[r2SCAN+D3] orthorhombic dinickel silicide: C33 = 379 GPa, C44 = 68.7 GPa, C66 = 84.1 GPa